Ag$_{2}$MgSrZn$_{2}$ (space group #164); DFT (PBEsol); formation energy per atom -0.23 eV atom⁻¹
ordered Mn$_{8}$Si$_{0.5}$Ge$_{0.5}$ (space group #12); r²SCAN+rVV10 (remark: doubtful: a missing or small moment may come from starting with too little spin, or none); formation energy per atom 0.30 eV atom⁻¹